Simulation summary

amorphous HfO2 on an amorphous In3GaZn2O8 substrate, Ga atom (bonded to 4 O at 1.80 to 1.94 Å; 3.7 Å from the defect's centre; 1.1 Å into the amorphous In3GaZn2O8 from the interface) at an O vacancy with added 2 H (charge +4; 0.3 Å into the amorphous In3GaZn2O8 from the interface) in a stack by hybrid DFT (HSE06) (remark: one small model of the interface; includes a wider rearrangement of the stack; the passivant doesn't stay bonded at the defect) -> IAO atomic charge of gallium in the electronic ground state 1.01 e
(0001) GaN capped with HfO2, Ga atom (bonded to 3 N at 2.05 to 2.08 Å and 1 Hf at 2.96 Å; 3.8 Å from the defect's centre; 0.6 Å into the GaN from the interface at the Ga face (0001) of GaN) at an O vacancy (charge 0; 2.5 Å into the amorphous HfO2 from the interface at the Ga face (0001) of GaN) in a stack by hybrid DFT (HSE06) (remark: one small model of the interface; atoms move off their sites) -> IAO atomic charge of gallium in the electronic ground state 0.25 e
SiO2/GaN (polar faces), Ga atom (bonded to 2 N at 2.18 to 2.21 Å with an angle of 94°; 2.6 Å from the defect's centre; 0.2 Å into the GaN from the interface at the Ga face (0001) of GaN) at an N vacancy with added O (charge -1; 1.4 Å into the GaN from the interface at the Ga face (0001) of GaN) in a stack by hybrid DFT (HSE06) (remark: one small model of the interface) -> IAO atomic charge of gallium in the electronic ground state 0.40 e
Si3N4/GaN (polar faces), Ga atom (bonded to 3 N at 1.95 to 1.99 Å and 1 Ga at 2.84 Å; 1.9 Å from the defect's centre; 6.0 Å into the GaN from the interface at the Ga face (0001) of GaN) at an N vacancy (charge 0; spin moment 1 μB; 6.0 Å into the GaN from the interface at the N face (000-1) of GaN) in a stack by hybrid DFT (HSE06) (remark: one small model of the interface) -> IAO atomic charge of gallium in the electronic ground state 0.62 e